{"formula": "Pb2ZrNbO6", "sg": "P4/mmm", "case": "-0.75% uniaxial strain along [001]", "xc": "DFT-PBE", "lattice constant a [Å]": 4.144, "lattice constant c [Å]": 8.216, "density [g/cm³]": 8.173, "mean distance to the nearest neighbour [Å]": 2.219, "shortest distance from Pb to its first shell of neighbours [Å]": 2.916, "longest distance from Pb to its first shell of neighbours [Å]": 2.931}
{"formula": "cubic Al1 Co1 Ni1 Ru1", "sg": "No. 216", "xc": "PW91", "mean Fermi velocity [10⁵ m/s]": 1.900, "largest spin moment on one atom [μB]": 1.096}
{"formula": "MgCdSnGeO6", "sg": "R3", "case": "+2% uniaxial strain along [1-100]", "xc": "DFT (LDA)", "mean electron mass [m_e]": 0.23}
{"formula": "orthorhombic Fe3 Ni5", "sg": "No. 25", "case": "(001) in-plane biaxial strain of -1%", "xc": "MEAM (force field)", "volume [Å³/atom]": 11.3}
{"formula": "SnGeSi4P8", "sg": "Pm", "xc": "DFT-PBE", "energy of formation [eV/atom]": 0.08}
{"formula": "monoclinic ordered Ta0.25Nb0.75P", "sg": "No. 5", "case": "(010) in-plane biaxial strain of +1.5%", "xc": "DFT-PBEsol", "longest distance from Nb to its first shell of neighbours [Å]": 2.548, "strain normal to the (010) plane [%]": -1.368}
{"formula": "ScSi2NbO8", "sg": "I-4m2", "case": "-2.4% biaxial strain in the (110) plane", "xc": "MACE-MPA-0 (machine-learned potential)", "energy relative to the unstrained cell [meV/atom]": 12.65, "mean in-plane stress, positive in tension [GPa]": -7.841}
{"formula": "tetragonal Ba2 O6 Sn1 Zr1", "sg": "No. 123", "xc": "SevenNet-l3i5 (machine-learned potential)", "bulk modulus [GPa]": 145}
{"formula": "HfZr3Ti2N6", "sg": "P-3m1", "case": "+2% uniaxial strain along [11-20]", "xc": "DFT-PBEsol", "density of states within about 0.4 eV of the Fermi level [states/eV per atom]": 0.345, "energy relative to the unstrained cell [meV/atom]": 5.001, "uniaxial stress, positive in tension [GPa]": 7.398}
{"formula": "tetragonal Co6 Mo1 Ta1", "sg": "No. 123", "xc": "DFT-PBE", "net moment [μB/atom]": 0.13}
{"formula": "CdZnSeS", "sg": "I212121", "xc": "Stillinger-Weber (force field)", "volume [Å³/atom]": 23.7}
{"formula": "tetragonal ordered Cd0.5Zn0.5O", "sg": "No. 115", "case": "uniaxial strain ε = +0.75% along [100]", "xc": "CHGNet 0.3.0 (machine-learned potential)", "volume [Å³/atom]": 14.6}